First-principles data

anatase TiO2 (110) surface, film thickness 6.7 Å | PBEsol | mean nearest-neighbour (NN) spacing 1.846 Å | distance between the top and bottom atomic planes of the slab 5.588 Å | shortest interatomic distance d_min 1.786 Å
Mo5 W1 in #123, neutral interstitial C atom, 24-atom supercell | PBEsol | maximum host-atom displacement 0.363 Å